Simulation summary

formula & case & theory & remark & result \\
\hline
bare Mo(110) & reaction MoOCl4 → MoOCl3* + Cl* at a full inhibitor layer of (dimethylamino)trimethylsilane (bound by SiMe3(NMe2) → SiC5H14N* + ½ H2; 2.0 per nm²), less one molecule per cell,, 1.54 nm² cell & optB88-vdW//r2SCAN+rVV10 & not checked against measurements & reaction energy from the separated reactants to the adsorbed products -6.94 eV \\
(0001) surface of ruthenium carrying 6.0 Cl per nm² on the terrace & etch step *RuOCl2 + *Cl → RuOCl3(g) (the Ru is an adatom, and takes Cl from the terrace), in-plane supercell area: 1.01 nm2 & r2SCAN+rVV10 & not checked against measurements; the open-shell product is less sure & ΔE$_{rxn}$ including desorption of the products 4.49 eV; desorption energy of the product molecule 4.33 eV; desorption energy of the gaseous product relative to its most stable adsorbed state found 4.86 eV \\